Computed values

1. WC-type niobium nitride (P-6m2, hexagonal), (11-20) face, 8.9 Å film: DFT-PBEsol (remark: doubtful: it includes the strain energy of another functional's geometry) E_surf 3.20 J/m^2
2. Al5Co2Rh3 (C2/m, monoclinic): DFT-PBE DOS near EF (about ±0.2 eV) 0.365 states/eV per atom
3. EuGe2-type calcium disilicide, (11-20) face, 3.9 Å film: PET-MAD-S 1.6 (machine-learned potential) E_surf 0.88 J/m^2
4. RuCoNiAl (F-43m), (110) surface, 8.1 Å film: DFT (LDA) magnetic moment 0.44 Bohr magnetons per atom